Computed values

Formula & Symmetry & System & Theory & Remark & Result \\
\hline
K2CaC2O6 & R-3m & -1.5% biaxial strain in the (0001) plane, other dimensions held & PBE & - & strain energy 3.543 meV atom⁻¹; average of the two in-plane principal stresses (tension taken as positive) -2.331 GPa \\
hexagonal Cu3S2Se & P-6m2 & (0001) plane strained biaxially by -3% & SevenNet-l3i5 (machine-learned potential) & - & strain energy 19.96 meV atom⁻¹; average of the two in-plane principal stresses (tension taken as positive) -6.236 GPa \\
HfZr3O8 & Amm2 & -1.5% uniaxial strain along [001] & PBE & - & strain energy 2.281 meV atom⁻¹; σ (uniaxial, tension positive) -4.000 GPa \\
WZ gallium arsenide & - & uniaxial [11-20] strain of +1.2% & PET-OMAD-S (machine-learned potential) & - & strain energy 0.924 meV atom⁻¹; σ (uniaxial, tension positive) 1.107 GPa \\
orthorhombic GaTlSeTe & Fmmm & uniaxial [100] strain of -1.6% & PET-OMAD-S (machine-learned potential) & - & strain energy 1.373 meV atom⁻¹; σ (uniaxial, tension positive) -1.028 GPa \\
CuAu-ordered In0.5Ga0.5Sb & P-4m2 & applied [100]–[001] shear of +3.6% & MACE-MPA-0 (machine-learned potential) & - & strain energy 3.881 meV atom⁻¹; σ_shear 1.047 GPa \\
tetragonal Ta2BaLi2O7 & I4/mmm & uniaxial [110] strain of +0.75% & r2SCAN & - & strain energy 0.502 meV atom⁻¹; σ (uniaxial, tension positive) 1.927 GPa \\
hexagonal ordered W0.5Mo0.5Se2 & P-6m2 & (0001) plane strained biaxially by +1.2% & GFN1-xTB (tight binding) & - & strain energy 3.083 meV atom⁻¹; average of the two in-plane principal stresses (tension taken as positive) 2.052 GPa \\
tetragonal ordered Zr0.4Ti0.6N & I4/mmm & (001) plane strained biaxially by +0.75% & PET-MAD-S 1.6 (machine-learned potential) & - & strain energy 2.116 meV atom⁻¹; average of the two in-plane principal stresses (tension taken as positive) 4.136 GPa \\
HfTi5N6 & C2/m & -0.8% biaxial strain in the (010) plane & GFN1-xTB (tight binding) & - & strain energy 1.363 meV atom⁻¹; average of the two in-plane principal stresses (tension taken as positive) -3.265 GPa \\
hexagonal PtSc5Sb3 & P63/mcm & (0001) plane strained biaxially by -1.5% & MACE-MPA-0 (machine-learned potential) & - & strain energy 5.326 meV atom⁻¹; average of the two in-plane principal stresses (tension taken as positive) -2.670 GPa \\
hexagonal MoWS2Se2 & P-6m2 & +1% biaxial strain in (0001), no Poisson relaxation & PBE+D3(BJ) & - & strain energy 2.965 meV atom⁻¹; average of the two in-plane principal stresses (tension taken as positive) 2.518 GPa \\
monoclinic Cd4SSeTe2 & Pm & (001) plane strained biaxially by +1.2% & optB88-vdW & - & strain energy 1.584 meV atom⁻¹; average of the two in-plane principal stresses (tension taken as positive) 0.679 GPa \\
Sn2Ge5Si5 & P1 & +0.75% shear strain between [010] and [001] & PBEsol & doubtful: it relaxed to a cell whose proportions differ from the given one's by over 8% & strain energy 0.150 meV atom⁻¹; σ_shear 0.252 GPa \\
monoclinic yttrium niobate & P2/c & (001) plane strained biaxially by +2.4% & PBEsol & - & strain energy 10.95 meV atom⁻¹; average of the two in-plane principal stresses (tension taken as positive) 5.927 GPa \\
hexagonal Co5Y & P6/mmm & (0001) plane strained biaxially by +0.75% & PET-OMat-S (machine-learned potential) & - & strain energy 0.991 meV atom⁻¹; average of the two in-plane principal stresses (tension taken as positive) 1.514 GPa \\
tetragonal HgMg2SeTe2 & I-4m2 & (001) plane strained biaxially by +1.2% & PBE & - & strain energy 1.028 meV atom⁻¹; average of the two in-plane principal stresses (tension taken as positive) 0.447 GPa \\
monoclinic In3Se2S & Cm & (001) plane strained biaxially by +1.5% & SevenNet-0+D3(BJ) (machine-learned potential) & - & strain energy 3.373 meV atom⁻¹; average of the two in-plane principal stresses (tension taken as positive) 1.206 GPa \\
anatase-type zirconia & - & uniaxial [001] strain of +0.5% & PBEsol & - & strain energy 0.103 meV atom⁻¹; σ (uniaxial, tension positive) 0.625 GPa \\
Sr2HfRuO6 & P4/mmm & -0.8% biaxial strain in the (100) plane & SevenNet-0 (machine-learned potential) & - & strain energy 1.377 meV atom⁻¹; average of the two in-plane principal stresses (tension taken as positive) -2.064 GPa \\
zinc blende Si0.5Ge0.5 & - & (110) plane strained biaxially by +1.6% & GFN1-xTB (tight binding) & - & strain energy 5.368 meV atom⁻¹; average of the two in-plane principal stresses (tension taken as positive) 2.269 GPa \\
hexagonal titanium orthosilicate & P-6m2 & uniaxial [1-100] strain of +1% & rigid-ion Morse (force field) & - & strain energy 0.604 meV atom⁻¹; σ (uniaxial, tension positive) 0.986 GPa \\
hexagonal SnIn2NiO6 & P-6m2 & (0001) plane strained biaxially by +2.4% & PET-OMat-S (machine-learned potential) & - & strain energy 11.30 meV atom⁻¹; average of the two in-plane principal stresses (tension taken as positive) 5.600 GPa \\
HfSSe & P3m1 & -4.5% uniaxial strain along [0001] & MACE-MPA-0+D3(BJ) (machine-learned potential) & - & strain energy 8.147 meV atom⁻¹; σ (uniaxial, tension positive) -2.781 GPa \\
Ca3SiGe5 & R3 & -1.6% biaxial strain in the (0001) plane & PET-MAD-S 1.6 (machine-learned potential) & - & strain energy 4.896 meV atom⁻¹; average of the two in-plane principal stresses (tension taken as positive) -2.200 GPa \\
In2GaAlO6 & R3 & -1.2% uniaxial strain along [1-100] & MACE-MPA-0 (machine-learned potential) & - & strain energy 1.190 meV atom⁻¹; σ (uniaxial, tension positive) -2.903 GPa \\
MgZnSnO4 & Imma & +1.6% biaxial strain in the (001) plane & PBEsol & - & strain energy 2.386 meV atom⁻¹; average of the two in-plane principal stresses (tension taken as positive) 2.163 GPa \\
InGaSe2 & R3m & +4.5% uniaxial strain along [1-100], other dimensions held & rev-vdW-DF2 & - & strain energy 11.12 meV atom⁻¹; σ (uniaxial, tension positive) 2.873 GPa \\
monoclinic Cr2CuAgSe4 & Cm & (001) plane strained biaxially by +1% & MACE-MPA-0 (machine-learned potential) & - & strain energy 1.317 meV atom⁻¹; average of the two in-plane principal stresses (tension taken as positive) 1.013 GPa \\
monoclinic Al2Zn3Ge3N8 & Pm & uniaxial [100] strain of -0.8% & MACE-MPA-0 (machine-learned potential) & - & strain energy 0.459 meV atom⁻¹; σ (uniaxial, tension positive) -1.487 GPa \\
AlGaV2Se8 & C2 & -0.75% biaxial strain in the (001) plane & r²SCAN+D3(BJ)-ATM & doubtful: it includes the strain energy of another functional's geometry & strain energy 2.090 meV atom⁻¹ \\
PbFCl-type SrFBr & - & uniaxial [110] strain of -1% & PBE & - & strain energy 0.352 meV atom⁻¹; σ (uniaxial, tension positive) -0.487 GPa \\